First-principles data

| formula | space group | theory | remark | highest zone-center phonon frequency [cm⁻¹] |
|---|---|---|---|---|
| PtNi | No. 166 | DFT-r2SCAN | without LO-TO splitting | 232 |